{"compound": "gaseous ScEtCl2", "system": "name: dichloro(ethyl)scandium", "method": "binary-encounter-Bethe (BEB) theory on Hartree-Fock orbitals with an ωB97M-V threshold", "remark": "not checked against measurements; Hartree-Fock's electronic state may differ from DFT's", "total electron-impact ionization cross section at 70 eV [Å²]": 14.9, "total electron-impact ionization cross section at 100 eV [Å²]": 14.4, "total electron-impact ionization cross section at 200 eV [Å²]": 11.3, "total electron-impact ionization cross section at 500 eV [Å²]": 6.57, "total electron-impact ionization cross section at 1000 eV [Å²]": 3.96}
{"compound": "α-cristobalite SiO2(101) with 4.9 single silanols per nm²", "system": "F atom (bonded to Si of the surface) of reacted GeF4 (split into F3GeHO (with OH from the slab, with no bond to the surface) and F (on Si)), coverage 0.61 per nm²", "method": "PBEsol ΔSCF on r²SCAN+rVV10 geometries", "remark": "its lab check passed, but had no case like this; other products may be lower", "core-level F 1s binding energy (from the vacuum level of the adsorbate-free surface, calibrated to one measured line) [eV]": 692.44}
{"compound": "Ge(100)-(2×1) with one H on each dimer atom and adsorbed B2H6", "system": "molecular adsorption, coverage 0.78 nm⁻²", "method": "ωB97M-V//r²SCAN+rVV10", "remark": "not checked against measurements", "adsorption energy (negative if bound) [eV]": -0.27}
{"compound": "H/Si(100)-(2×1) (1 H per dimer atom, then H → F at 1.7 nm⁻²)", "system": "recoil ejection of SiF from the surface, whole SiF group kicked along the outward surface normal, 3 Si–Si bonds to the surface, group's Si atom 1.51 Å below the topmost atom, 1.18 nm² cell, 0 K", "method": "DFT-r2SCAN", "remark": "Bader's method divides the host's own bonds unreliably", "Bader charge of the kicked Si (before the kick) [e]": 0.77, "mean Bader charge of the Si bonded to it (before the kick) [e]": 0.20}
{"compound": "beta-trisilicon tetranitride", "system": "indium substitutional on silicon, defect charge -1, concentration 1e20 cm⁻³, carrier-phonon scattering not included", "method": "HSE06 (partly with r²SCAN force constants) + T-matrix and Boltzmann transport", "remark": "the same calculation in r2SCAN missed its lab check on dopants that give free carriers; this method makes the pure crystal's conductivity far too high", "mean phonon-defect scattering rate from the mass change alone (2 THz) [ns⁻¹]": 1.6, "mean phonon-defect scattering rate from the mass change alone (3 THz) [ns⁻¹]": 15, "mean phonon-defect scattering rate from the mass change alone (4 THz) [ns⁻¹]": 59, "mean phonon-defect scattering rate from the mass change alone (6 THz) [ns⁻¹]": 190, "mean phonon-defect scattering rate from the mass change alone (8 THz) [ns⁻¹]": 90, "mean phonon-defect scattering rate from the mass change alone (12 THz) [ns⁻¹]": 65}
{"compound": "amorphous In-Ga-Zn oxide (In:Ga:Zn = 1:1:4)", "system": "Zn atom (neighbours O at 2.02, 2.03, 2.03 and 2.07 Å; nearest metal Zn at 2.88 Å; 1.96 Å from the defect) at an O vacancy (charge +1; the missing O was bonded to 1 Ga and 2 Zn; nearest metals Ga at 1.8 Å, Zn at 2.0 Å, Zn at 2.3 Å, Zn at 3.1 Å and Zn at 3.1 Å)", "method": "DFT-r2SCAN", "remark": "not checked against measurements; a learned potential made the glass; the isotropic part lacks core polarization; this form is never the stable one in HSE06", "isotropic ⁶⁷Zn hyperfine coupling [MHz]": 19.7, "principal ⁶⁷Zn hyperfine value (smallest in size) [MHz]": 14.8, "principal ⁶⁷Zn hyperfine value (middle in size) [MHz]": 18.7, "principal ⁶⁷Zn hyperfine value (largest in size) [MHz]": 25.6}
{"compound": "AlH(CH3)2Br(ads) → Al(CH3)2Br(ads) + H(ads) on Al-terminated Al3Ta(110)", "method": "optB88-vdW//rev-vdW-DF2", "remark": "this method puts whole depositions too far uphill", "reaction energy (each species adsorbed separately) [eV]": 0.19}
{"compound": "amorphous oxide of In and Ga in the atomic ratio 3:1", "system": "O atom (neighbours Ga at 1.82 Å (which has 4 O), In at 2.19 Å (6 O), In at 2.31 Å (6 O), In at 2.41 Å (6 O)), quenched structure 3, no defects", "method": "DFT-r2SCAN", "remark": "not checked against measurements; a learned potential made the glass", "initial-state O 1s binding-energy shift (relative to its element's mean in the defect-free film) [eV]": 0.44}
{"compound": "polar orthorhombic (Pca21) ZrO2 with Mg on 3.12% of the cation sites and compensating vacancies on 1.56% of the O sites", "system": "(001) film at -2% biaxial strain, one quasi-random Zr31MgO63 cell, uniform polarization reversal through the tetragonal structure", "method": "r²SCAN+rVV10", "volume per cation site (at the transition state) [Å³]": 32.94, "computed band gap (at the transition state) [eV]": 4.28}
{"compound": "amorphous Ta2O5 with 4.7 OH per nm²", "system": "H2O adsorbed on a full inhibitor layer of butylphosphonic acid (bound by BuPO3H2 + OH* → PC4H10O3* + H2O; 4.7 per nm²), 1.27 nm² cell", "method": "rev-vdW-DF2//r²SCAN+rVV10", "remark": "r2SCAN+rVV10 missed its lab check on layers' densities and losses; one patch of a glass that a learned potential made; the reference surface relaxed to a lower form; the slab has a lower form", "molecular adsorption energy (negative if bound) [eV]": -0.56}
{"compound": "the 180° domain wall on (010) in polar orthorhombic (Pca21) Hf0.5Zr0.5O2", "system": "with the tetragonal pattern kept and the polar layers shifted by half a cell, cations ordered in planes that alternate along c, at -2% biaxial strain across the polar axis", "method": "DFT-PBEsol", "remark": "not checked against measurements", "wall energy [mJ/m²]": 352.1, "barrier for the whole wall to move one step (with oxygen staying in its cation tetrahedron) [mJ/m²]": 71.0, "change in polarization across the wall (with oxygen staying in its cation tetrahedron) [μC/cm²]": 121.3}
{"compound": "wurtzite GaN with Mg on 6.25% of the cation sites and Mo on 2.08% of the cation sites", "system": "stress-free, one quasi-random Ga44Mg3MoN48 cell, single domain", "method": "DFT-r2SCAN", "remark": "the same calculation in r2SCAN+rVV10 missed its lab check", "piezoelectric constant d33 [pm/V]": 3.0, "piezoelectric constant d31 [pm/V]": -1.5, "piezoelectric constant d15 [pm/V]": -2.9, "piezoelectric constant d33,f of a clamped film (along c) [pm/V]": 2.18}
{"compound": "substrate-free HfO2 film with a thickness of 8 cation layers, cut parallel to the (101) plane of the polar Pca21 crystal", "system": "polar axis along c, 1 H2O adsorbed on each surface per 36 Å² cell", "method": "r²SCAN+rVV10", "remark": "not checked against measurements; it may have no barrier to the lower form; only metastable", "effective coordination number in cation layer 7 (counted from the polarization's positive face)": 6.2, "effective coordination number in cation layer 8 (counted from the polarization's positive face)": 5.5}
{"compound": "amorphous indium gallium zinc oxide with an atomic ratio of In:Ga:Zn = 1:3:6", "system": "Ga atom (neighbours O at 1.86, 1.90 and 1.91 Å; H at 1.59 Å; nearest metal Zn at 2.90 Å; 1.59 Å from the defect) at an O vacancy holding two H (charge +2; as one H on metal and a hydroxyl; the missing O was bonded to 1 Ga and 3 Zn; nearest metals Ga at 1.8 Å, Zn at 2.1 Å, Zn at 2.3 Å, Zn at 2.8 Å and Zn at 3.3 Å)", "method": "DFT-r2SCAN", "remark": "such values missed their lab check; a learned potential made the glass; the structure isn't a minimum in HSE06", "quadrupole coupling C_Q of ⁷¹Ga [MHz]": -11.1, "field-gradient asymmetry η": 0.38}
{"compound": "amorphous Al2O3 surface with an OH density of 7.2 nm⁻²", "system": "reaction O-H* + Ru(EtCp)2 → O-Ru(EtCp)* + EtCpH (Ru(EtCp)2 = bis(ethylcyclopentadienyl)ruthenium) at a full inhibitor layer of (dimethylamino)trimethylsilane (bound by SiMe3(NMe2) + H* → SiC3H9* + C2H7N; 2.7 per nm²), less one molecule per cell,, 1.11 nm² surface unit cell", "method": "r²SCAN+rVV10", "remark": "not checked against measurements; one patch of a glass that a learned potential made; the slab has a lower form", "reaction energy (from the separated reactants to the adsorbed products) [eV]": 0.61, "reaction energy (from the separated reactants to the separated products) [eV]": 2.04}
{"compound": "Si transfer from adsorbed SiN(CH3)2 to the Co/Si-terminated CoSi(100) surface to give N(CH3)2* and Si*", "method": "r²SCAN+rVV10//rev-vdW-DF2", "remark": "the same calculation in rev-vdW-DF2 missed its lab check; no saddle was found on the path; the slab's lower magnetic state isn't used", "energy of the proposed path's top above the adsorbed reactant [eV]": 0.29}
{"compound": "IrCp(CO)2/O2 thermal ALD process for Ir on Ir(111)", "system": "doses: 10 Pa for 2 s then 100 Pa for 10 s, with 5 s purges", "method": "a mean-field microkinetic model on r²SCAN+rVV10//rev-vdW-DF2 (worse than guessing on published processes)", "remark": "this model missed its lab check; the precursor already loosens a ligand as it lands; the model has no sink for the precursor's carbon, so any that stays limits growth; no growth of Ir, with solid C favoured; that may be false, as this functional puts deposition too far uphill", "net Ir growth per cycle (100 °C) [atoms/nm²]": 0.00, "net Ir growth per cycle (200 °C) [atoms/nm²]": 0.00}
{"compound": "the aqueous cleavage of the Si-Si bond of Si(SiH3)2(OH)-SiH3 (a cluster model of silicon) by OH⁻ with N(CH3)4⁺", "system": "3 further explicit waters, etchant at 1 mol/L, its parts already together, associative path", "method": "PBE0-D3(BJ)/SMD//B3LYP-D4", "remark": "this method missed its lab check; the change with temperature is unreliable", "log10 of the Eyring rate per bond in s⁻¹ (80 °C, 1 mol/L of preassociated etchant)": 4.4}
{"compound": "amorphous InGaZnO4 (cooled at 3 K/ps)", "system": "O atom (bonded to 2 Ga and 1 Zn; 2.43 Å from the defect) at interstitial H (charge -1; as H on metal; nearest metals In at 1.9 Å, In at 2.0 Å, Ga at 2.7 Å, Ga at 2.8 Å and Zn at 3.0 Å)", "method": "DFT-r2SCAN", "remark": "such values missed their lab check; a learned potential made the glass; usually not the lowest form at this charge", "quadrupole coupling C_Q of ¹⁷O [MHz]": 4.08, "field-gradient asymmetry η": 0.45}
{"compound": "bare (100) face of TiN", "system": "bis(ethylcyclopentadienyl)ruthenium adsorbed on a full inhibitor layer of butylphosphonic acid (bound by BuPO3H2 → PC4H10O3* + ½ H2; 5.6 per nm²), 1.78 nm² surface unit cell", "method": "transition-state theory on optB88-vdW//r²SCAN+rVV10", "remark": "not checked against measurements; its electronic state is in doubt; with estimated vibrations", "log10 of the rate constant of molecular desorption in s⁻¹ (150 °C)": 12.5}
{"compound": "anatase TiO2:Gd (2 Gd replacing Ti, 1 O vacancy, 12-formula-unit cell)", "system": "lowest-energy config. found, stress σ = 0, s.g. P1", "method": "HSE06 on r²SCAN+rVV10 geometries", "remark": "not checked against measurements; the anatase cell is partly reconstructed; 4f levels left out", "computed band gap [eV]": 4.23}
{"compound": "initially bare (100)-oriented MgO after a surface uptake of 8.5 × 10¹⁴ HBr/cm²", "system": "reaction HBr(g) → HBr(surface, split or whole), surface unit cell of 1.41 nm²", "method": "HSE06//r²SCAN+rVV10", "remark": "not checked against measurements; a rebuilt layer, which a real surface needn't reach", "mean reaction energy (from zero up to this coverage) [eV]": -1.14, "mean reaction energy (from 5.7 per nm² up to this coverage) [eV]": -1.15}
{"compound": "reaction in which H2O2 in water oxidizes the gallium–arsenic bond of the GaAs model cluster Ga(OH)2(H2O)-AsH2", "system": "extra explicit H2O: 2, etchant: 1 mol/L, reaction type: multistep oxidation", "method": "r²SCAN-D4/SMD//B3LYP-D4", "remark": "this method missed its lab check; includes the metal's uptake of water; the metal may hold too few waters", "Gibbs energy of the reactant complex relative to the separated reactants (25 °C) [kJ/mol]": -12.6, "Gibbs energy of the first transition state relative to the separated reactants (As-O forms, O-O breaks and 2 H transfers, 25 °C) [kJ/mol]": 47.7, "Gibbs energy of the intermediate relative to the separated reactants (with the bond whole and no new group other than water on the metal after the oxidant has split, 25 °C) [kJ/mol]": -284.2, "Gibbs energy of the second transition state relative to the separated reactants (Ga-O forms and Ga-As breaks, 25 °C) [kJ/mol]": -268.2, "Gibbs energy of the product complex relative to the separated reactants (25 °C) [kJ/mol]": -316.1}
{"compound": "the gas-phase dissociation Zn(nPr) → Zn + nPr", "method": "PBE0-D3(BJ)//ωB97X-D3(BJ)", "remark": "not checked against measurements", "bond dissociation energy at 0 K [eV]": 0.51}